Computed values

BiCd2AcO6 in R3 was studied in MGGAC, where its electron effective mass equals 0.30 electron masses. ZnSrS2O8 in P-3 was studied in HSE06, where its electron effective mass equals 0.52 electron masses. BiGaCo2Nb2 in I-42d was studied in LDA (remark: doubtful), where its electron effective mass equals 0.25 electron masses. Within LDA, C4H6N2S3 in P21/c is found to have an electron effective mass of 2.46 electron masses.